DFT results

amorphous InGaZnO4 of low density (5.53 g/cm³), O atom (bonded to 2 In and 1 Zn; 1.51 Å from the defect) at interstitial H (charge +1; as a hydroxyl; nearest metals Ga at 2.3 Å, Ga at 2.3 Å, Zn at 2.5 Å, In at 2.9 Å and In at 3.0 Å) by HSE06 on r2SCAN geometries (remark: such values missed their lab check; a learned potential made the glass; includes a lasting rearrangement of the glass) => quadrupole coupling C_Q of ¹⁷O 3.29 MHz